According to DFT-LDA, Cl5Cs2IrO (space group Cmcm) has a max. atomic spin moment ms of 0.913 μB.
At the r2SCAN meta-GGA level, BeCd2SeTe2(010) surface (space group Imm2) (4.3 Å thick film) shows a calculated E_gap of 2.1 eV.
At the HSEsol level, InLaMgZn(110) surface (space group F-43m) (5.1 Å thick film) shows a calculated E_gap of 0.0 eV.
At the r2SCAN meta-GGA level, a neutral O interstitial in MgRh2Al (space group Fm-3m) (32-atom cell, from the pure elements) shows a formation energy of -0.1 eV.
According to r2SCAN+D3(BJ), the neutral Te_Ti defect in Te8Ti3V (space group R-3m) (cell size N_atoms = 24) has an average outward movement of the atoms coordinating the defect site of 0.152 angstrom and a greatest distance moved by any host atom of 0.154 angstrom.
According to DFT-LDA, Al5MnRh6(010) surface (space group Cmmm) (6.3 Å thick film) (remark: doubtful) has a spin polarization near EF of 2.57 %.
According to MGGAC, AlFe2Mo(110) surface (space group Fm-3m) (10.2 Å thick film) (remark: not the ground state; doubtful) has a density of states within about 0.2 eV of the Fermi energy of 0.766 states/eV per atom, a spin polarization near EF of -11.36 % and a max. atomic spin moment ms of 2.476 μB.
At the GGA-PBEsol level, TiV3O8 (space group Immm) shows a mean atomic volume of 10 A^3/atom.
At the r2SCAN meta-GGA level, the (110) surface of PtNi2CuAl4 (space group P4mm) (6.2 Å film) shows a mean NN distance of 2.491 angstrom, a distance between the top and bottom atomic planes of the slab of 4.470 angstrom and a min. internuclear distance of 2.374 angstrom.
At the PBEsol+D3 level, a sheet of Te2SeO7 (space group Pmn21) (1 layer) shows an average electron effective mass of 1.74 m_0.
At the GGA-PBEsol level, the (10-10) surface of Ti2GaC MAX phase (space group P63/mmc) (5.3 Å film) shows a surface energy γ of 2.7 J/m2.
According to HSE06 hybrid DFT, the Sc_Hf defect in CuHfInNi (space group P-3m1) (substitution level 1/8) has a density of states within about 0.4 eV of the Fermi energy of 0.398 states/eV per atom.